Computed values

isolated Rh atom on substrate-free 1H-TaS2 single layer with a through-thickness S divacancy, one S atom missing from each face at the same lateral site
functional: RPBE on rev-vdW-DF2 geometries
remark: not checked against measurements; leaving the opening costs more
barrier to pass through the sheet from where it lands: 1.78 eV

single Re atom on freestanding pristine hexagonal bilayer SiO2
functional: RPBE on r²SCAN+rVV10 geometries
remark: not checked against measurements
barrier to pass through the sheet from where it lands: 2.12 eV

one Sb atom on free-standing pristine monolayer GaSe
functional: r²SCAN+rVV10
remark: not checked against measurements; assumes that the spin changes freely
barrier to pass through the sheet from where it lands: 1.18 eV

one O atom on free-standing monolayer 1H-MoS2 with O in place of one S of the upper face
functional: RPBE-D3(0) on r²SCAN+rVV10 geometries
remark: r2SCAN+rVV10 missed the one such barrier measured; bonds of the sheet break open; the atom probably desorbs more easily than it passes; changing places with one of the sheet's atoms may be far easier; partly strain, at r2SCAN+rVV10's lattice constant
barrier to pass through the sheet from where it lands (from above): 3.73 eV
barrier to pass through the sheet from where it lands (from below): 3.76 eV

single iron adatom on suspended monolayer WSe2 (1H polytype) without defects
functional: r²SCAN+rVV10
remark: not checked against measurements; the saddle is unconfirmed; assumes that the spin changes freely
barrier to pass through the sheet from where it lands: 0.80 eV

GaSe monolayer, free-standing, with one top-side Se point vacancy and one W atom
functional: RPBE on r²SCAN+rVV10 geometries
remark: not checked against measurements; a trap on the path costs more to leave; assumes that the spin changes freely; leaving the opening costs more
barrier to pass through the sheet from where it lands (from above): 2.40 eV
barrier to pass through the sheet from where it lands (from below): 3.25 eV

one Li atom on free-standing monolayer 1H-MoS2 with a vacancy of one Mo and three of its S neighbours (cut from the upper face)
functional: HSE06+rVV10 on r²SCAN+rVV10 geometries
remark: not checked against measurements; leaving the opening costs more
barrier to pass through the sheet from where it lands (from above): 0.23 eV
barrier to pass through the sheet from where it lands (from below): 0.27 eV

isolated Ca atom on substrate-free 1H-WS2 single layer with a through-thickness S divacancy, one S atom missing from each face at the same lateral site
functional: r²SCAN+rVV10
remark: not checked against measurements
barrier to pass through the sheet from where it lands: 7.25 eV